First-principles data

Within PBE, LiGeSiN$_{3}$ (Cm) is found to have a density of 3.889 g/cm³, a mean distance to the nearest neighbour of 1.809 Å, a lattice constant a of 5.456 Å, a lattice constant b of 9.449 Å, a lattice constant c of 4.958 Å and a β of the conventional cell of 90.03 °.

Within PBEsol, a cadmium-on-indium substitution in L12 Ag$_{3}$In (1 in 8) is found to have a density of states within about 0.4 eV of the Fermi level of 0.301 states/eV per atom.

α-quartz SiO$_{2}$ (0001) (5.4 Å film) was studied in PBE, where its ionization potential equals 8.25 eV. Measurements on SiO2 (amorphous) find an ionisation energy of 9.4 eV.

Within PBE, TiN (001) (6.4 Å film) is found to have a work function of 2.87 eV. When TiN (Fm-3m) is measured, the work function is 4.5 eV (approximate value).

LaPd$_{2}$Sb$_{2}$ (100) (P4/nmm) (9.3 Å film) was studied in r2SCAN, where its surface energy equals 0.79 J/m².

Within HSE06, a neutral oxygen monovacancy (next to 1 Al and 1 Sb) in Ba$_{2}$AlSbO$_{6}$ (P4/mmm) (30-atom cell) is found to have a calculated widest gap near the Fermi level of 2.189 eV and a calculated gap between filled and empty levels of 2.189 eV.

Within PBEsol, BaGe$_{3}$ (10$\bar{1}$1) (P6$_{3}$/mmc) (11.5 Å film) is found to have a calculated band gap of 0.00 eV. In the lab, bulk BaGe3 (P63/mmc) shows a band gap of 0 eV (a metal, no gap).

The (100) surface of HfTiO4 (I-4m2) (3.9 Å film) was studied in PBE, where its electron affinity equals 3.58 eV.

A sheet of Cu2WS4 (P-42m) (1 layer) was studied in r²SCAN+D3(BJ), where its cleavage energy equals 0.33 J/m².

Within WC, a platinum-on-cobalt substitution in Fe$_{5}$Co$_{2}$ (Fmmm) (under +1.2% of biaxial strain in the (001) plane ({110} on the underlying cubic axes), 25% Pt) is found to have a density of states within about 0.4 eV of the Fermi level of 0.930 states/eV per atom, a spin polarisation near the Fermi level of -38.76 %, a net spin moment of the cell of 31.62 μB and a largest spin moment on one atom of 2.736 μB.

Within PBEsol, the (110) surface of BPC2 (P2221) (5.7 Å film) is found to have a surface energy of 2.04 J/m².

Within r2SCAN, a neutral iridium-on-niobium antisite defect in A15 Nb$_{3}$Ir (32-atom cell) is found to have a mean outward shift of the defect site's first shell of neighbours of -0.012 Å and a largest shift of a host atom of 0.049 Å.